DFT results

ordered Hf0.25Zr0.25Ti0.5O2 (C222) by DFT-PBE → mean bond length at the Zr site for 6-fold coordination 2.089 Å